Q: What does DFT (PBE) give for Cd4SSe2Te (space group P3m1, trigonal) (+0.5% isotropic strain within the (0001) plane) (remark: doubtful: the gap is so narrow that the bands may be crossed or inverted)?
A: The calculated minimum direct band gap is 0.078 eV.

Q: What does HSE06@PBE give for InGaSe2 (space group P3m1, trigonal)?
A: The calculated minimum direct band gap is 1.149 eV.

Task: estimate the HSE06 hybrid DFT result for HfTi3O8 (space group C2/m, monoclinic).
Answer: calculated minimum direct band gap 3.411 eV

Task: estimate the HSEsol result for Cu2H2OS (space group Pm) (+1.6% biaxial strain in the (001) plane, other dimensions held).
Answer: calculated minimum direct band gap 1.337 eV

Task: estimate the DFT (PBE) result for HgSiN2 (space group I-42d, tetragonal) (P = 2.5 GPa).
Answer: calculated minimum direct band gap 1.268 eV

Q: What does DFT (PBEsol) give for CaCo2ZrO6 (space group R32, rhombohedral) (P = 3 GPa)?
A: The calculated minimum direct band gap is 0.323 eV.

Task: estimate the HSE06@PBE result for an atomically thin sheet of indium monosulfide (in-plane εxx = εyy = +0.5%).
Answer: calculated minimum direct band gap 2.910 eV

Task: estimate the mBJ result for YInN2 (space group R-3m).
Answer: calculated minimum direct band gap 2.767 eV

Q: What does LAK give for an atomically thin sheet of tin disulfide?
A: The calculated minimum direct band gap is 2.442 eV.

Task: estimate the DFT-LDA result for MgCdSSe (space group R3m, rhombohedral) (-2.4% uniaxial strain parallel to [0001]).
Answer: calculated minimum direct band gap 1.374 eV

Q: What does HSE06 hybrid DFT give for NaSr2SiI (space group P4mm, tetragonal)?
A: The calculated minimum direct band gap is 0.303 eV.

Q: What does HSE06 hybrid DFT give for Pb2InNbO6 (space group Amm2) (+2% biaxial strain in the (100) plane)?
A: The calculated minimum direct band gap is 3.898 eV.